DFT results

Within r²SCAN, BReRu (space group Cmmm) is found to have an E_f of 0.24 eV atom⁻¹.